Crystal, Symmetry, Case, Functional, Remark, Result
quartz (silica), P3_221, "Nb on the Si site, total magnetic moment 0 μB for q = +1 and 1 μB for q = 0", r2SCAN, such values missed their lab check, "E(q = +1, Req of q = 0) − E(q = +1, Req of q = +1) 1.51 eV; HR factor, q = +1, starting at the q = 0 geometry 44; ħω_eff, charge state q = +1, along the +1/0 configuration coordinate 29 meV; E(q = 0, Req of q = +1) − E(q = 0, Req of q = 0) 1.41 eV; HR factor, q = 0, starting at the q = +1 geometry 37; ħω_eff, charge state q = 0, along the +1/0 configuration coordinate 31 meV"
β-silicon nitride, P6_3/m, "Os on the Si site, total magnetic moment 0 μB for q = 0 and 1 μB for q = -1", r2SCAN, such values missed their lab check, "E(q = 0, Req of q = -1) − E(q = 0, Req of q = 0) 0.80 eV; HR factor, q = 0, starting at the q = -1 geometry 19; ħω_eff, charge state q = 0, along the 0/-1 configuration coordinate 33 meV; E(q = -1, Req of q = 0) − E(q = -1, Req of q = -1) 0.77 eV; HR factor, q = -1, starting at the q = 0 geometry 19; ħω_eff, charge state q = -1, along the 0/-1 configuration coordinate 33 meV"
monoclinic hafnia, P2_1/c, "Rh on the Hf site, total magnetic moment 1 μB for q = 0 and 0 μB for q = -1", HSE06, such values missed their lab check, "E(q = 0, Req of q = -1) − E(q = 0, Req of q = 0) 0.79 eV; HR factor, q = 0, starting at the q = -1 geometry 15; ħω_eff, charge state q = 0, along the 0/-1 configuration coordinate 44 meV; E(q = -1, Req of q = 0) − E(q = -1, Req of q = -1) 0.83 eV; HR factor, q = -1, starting at the q = 0 geometry 16; ħω_eff, charge state q = -1, along the 0/-1 configuration coordinate 45 meV"
diamond cubic silicon, -, "H–Fe complex (H_i–Fe_i), μ_tot(q = +1) = 2 μB, μ_tot(q = 0) = 3 μB, q = 0 in a metastable atomic configuration", DD-r2SCAN, such values missed their lab check, "E(q = +1, Req of q = 0) − E(q = +1, Req of q = +1) 0.55 eV"